Crystal	Symmetry	Method	Elastic-constant Debye temperature TD [K]
HfTiNbGe	P4mm	HSE06	298.2
AsP	C2/m	PBEsol	391.4
Al₂PAs	P4/mmm	PBEsol	458.5
Be₂Ge₂P₃Sb	C2	PBEsol	455.5